alpha-ZrNBr by r2SCAN+rVV10 -> computed band gap 2.2 eV
AlLi2Si (F-43m, no. 216) by r2SCAN meta-GGA -> formation energy 0.0 eV/atom